Computed values

formula, space group, method, remark, formation energy [eV/atom]
Ag2SiSeTe2, Cmc21, BEEF-vdW, doubtful: it includes the strain energy of another functional's geometry, -0.09
RbKPtF6, P312, PBEsol, -, -2.14